HSE06 ΔSCF on r2SCAN+rVV10 geometries run on hydroxylated monoclinic ZrO2(-111), with 4.5 bridging OH per nm², surface Zr atom (bonded to 6 O, and to I of the adsorbate; 1.8 Å below the adsorbate-free surface's top heavy atom; one of 2 alike) beside reacted SiH2I2 (split into SiH2 (on O and Zr), I (on Zr) and I (with no bond to the surface)), coverage 0.75 per nm² (remark: its lab check passed, but had no case like this; its calibration, in a metal, may not carry over; other products may be lower; less sure for a transition metal in a compound) finished: Zr 3d5/2 BE (vs. E_vac of the adsorbate-free surface, one-point calibration to experiment) = 186.31 eV